Computed values

DLPNO-CCSD(T)/CBS//B3LYP-D4 plus ωB97M-V/SMD solvation gives Si-Si bond cleavage in Si(OH)$_{3}$-SiH$_{3}$ (a cluster model of silicon) by OH⁻ in aqueous solution (2 additional explicit water molecules, 1 M etchant, associative mechanism) (remark: this method missed its lab check) a Gibbs free energy barrier at 25 °C (largest rise from the reactants or any preceding minimum) of 51.3 kJ/mol and a per-bond log10 TST rate (rate in s⁻¹) for 1 M etchant at T = 25 °C of 3.8.
ωB97M-V/C-PCM//B3LYP-D4 gives ethylenediamine-assisted hydrolysis of the Si–C bond in the low-k organosilicate cluster model Si(OH)$_{3}$–CH$_{3}$ in aqueous solution (3 additional explicit water molecules, 1 M etchant, associative mechanism) (remark: this method missed its lab check) a Gibbs free energy barrier at 25 °C (largest rise from the reactants or any preceding minimum) of 150.0 kJ/mol and a per-bond log10 TST rate (rate in s⁻¹) for 1 M etchant at T = 25 °C of -13.5.
LC-ωPBE-D3(BJ)/SMD//B3LYP-D4 predicts that the aqueous oxidation of the Ge-H bond of GeH(GeH3)2-H (a cluster model of germanium) by ClO⁻ (3 further explicit waters, etchant at 1 mol/L, one-step oxidation) (remark: this method missed its lab check; B3LYP-D4 and ωB97M-V disagree, so the saddle may be misplaced; ωB97M-V's barriers for Ge and SiGe are far above those from measured etch rates) has a Gibbs free energy barrier at 25 °C (largest rise from the reactants or any preceding minimum) of 152.3 kJ/mol and a per-bond log10 TST rate (rate in s⁻¹) for 1 M etchant at T = 25 °C of -13.9.
PBE0-D3(BJ)/SMD//B3LYP-D4 gives the splitting of the silicon model compound SiH(OH)$_{2}$-SiH$_{3}$ at the Si-Si bond by HF in water (3 additional explicit water molecules, 1 M etchant, associative mechanism) (remark: this method missed its lab check) a Gibbs free energy barrier at 25 °C (largest rise from the reactants or any preceding minimum) of 69.9 kJ/mol and a per-bond log10 TST rate (rate in s⁻¹) for 1 M etchant at T = 25 °C of 0.5.
ωB97M-V/C-PCM//B3LYP-D4 predicts that the Si–O bond-breaking reaction in aqueous OH⁻ etching of strained SiO$_{2}$, modeled at Si(OH)$_{2}$-O in the ring cluster Si(OH)$_{2}$O(SiH$_{2}$O) (3 additional explicit water molecules, 1 M etchant, associative mechanism) (remark: this method missed its lab check) has a Gibbs free energy barrier at 25 °C (largest rise from the reactants or any preceding minimum) of 45.3 kJ/mol and a per-bond log10 TST rate (rate in s⁻¹) for 1 M etchant at T = 25 °C of 4.9.
LC-ωPBE-D3(BJ)/SMD//B3LYP-D4 gives the aqueous cleavage of the Si-O bond of Si(CH3)-O at a corner of the cage Si4O6, whose other corners bear H (a cluster model of a low-k organosilicate) by acid hydrolysis with H3O⁺ (associative alternative to the lowest reaction path identified, at 1 M etchant with 3 more explicit waters) (remark: this method missed its lab check; probably too high, as the hydronium must stay beside the bond) a Gibbs free energy barrier at 25 °C (largest rise from the reactants or any preceding minimum) of 86.1 kJ/mol.
r2SCAN-D4/SMD//B3LYP-D4 gives the aqueous oxidation of the Si-Si bond of Si(SiH3)(SnH3)(OH)-SiH3 (a cluster model of SiGeSn) by HO2⁻ (explicit solvation by 3 extra waters, 1 molar etchant, oxidation in more than one elementary step) (remark: this method missed its lab check; a lower path may exist) a Gibbs free energy barrier at 25 °C (largest rise from the reactants or any preceding minimum) of 43.4 kJ/mol and a per-bond log10 TST rate (rate in s⁻¹) for 1 M etchant at T = 25 °C of 5.2.
ωB97M-V/C-PCM//B3LYP-D4 predicts that the aqueous cleavage of the Si-O bond of Si(OSiH3)(OH)2-OSiH3 (a cluster model of SiO2) by water (helped by NH4⁺) (associative alternative to the lowest reaction path identified, at 1 M etchant with 3 more explicit waters) (remark: this method missed its lab check) has a Gibbs free energy barrier at 25 °C (largest rise from the reactants or any preceding minimum) of 107.6 kJ/mol.
r2SCAN-D4/SMD//B3LYP-D4 predicts that the aqueous cleavage of the Ga-O bond of Ga(OH)2(H2O)-OGa(OH)2(H2O) (a cluster model of Ga2O3) by oxalic acid (plus 3 explicit H2O, etchant conc. 1 M, route beginning with attachment of the incoming group to the metal) (remark: this method missed its lab check; the metal has fewer neighbors than in many solids, so may react far more easily than its film; the metal may hold too few waters; ωB97M-V's barriers on metals are below measured ones; forms with a further bridge, which can be much lower, were left out) has a Gibbs free energy barrier at 25 °C (largest rise from the reactants or any preceding minimum) of 54.5 kJ/mol and a per-bond log10 TST rate (rate in s⁻¹) for 1 M etchant at T = 25 °C of 3.2.
LC-ωPBE-D3(BJ)/SMD//B3LYP-D4 predicts that the aqueous cleavage of the Si-N bond of Si(NH2)3-NHBH2 (a cluster model of SiBN) by H3PO4 (3 further explicit waters, etchant at 1 mol/L, an alternative to the lowest path found, associative path) (remark: this method missed its lab check; ωB97M-V's Si-N barriers are far below those from measured etch rates) has a Gibbs free energy barrier at 25 °C (largest rise from the reactants or any preceding minimum) of 111.7 kJ/mol.
ωB97M-V/C-PCM//B3LYP-D4 gives aqueous-phase splitting of the Ga(OH)$_{2}$(H$_{2}$O)-OIn(OH)$_{2}$(H$_{2}$O) cluster at its Ga-O linkage by HCl (model for IGZO, ITO and other In, Ga, Zn or Sn oxides) (explicit solvation by 3 extra waters, 1 molar etchant in preassociated form, bond from metal to entering group formed first) (remark: this method missed its lab check; rough, as its top isn't a saddle; the metal has fewer neighbors than in many solids, so may react far more easily than its film; the metal may hold too few waters; ωB97M-V's barriers on metals are below measured ones; forms with a further bridge, which can be much lower, were left out) a Gibbs free energy barrier at 25 °C (largest rise from the reactants or any preceding minimum) of 37.3 kJ/mol and a log10 of the reaction rate per bond in 1/s from the Eyring equation at 25 °C with the preassociated etchant complex at 1 M of 6.3.
LC-ωPBE-D3(BJ)/SMD//B3LYP-D4 gives H$_{2}$SO$_{4}$-promoted Si–O hydrolysis in water of Si(CH$_{3}$)$_{3}$-OSiH$_{3}$ (a cluster model of low-k organosilicate glass) (1 mol dm⁻³ preassociated etchant, 3 further water molecules treated explicitly, direct adduct-free route, not the lowest-lying one located) (remark: this method missed its lab check) a Gibbs free energy barrier at 25 °C (largest rise from the reactants or any preceding minimum) of 94.7 kJ/mol.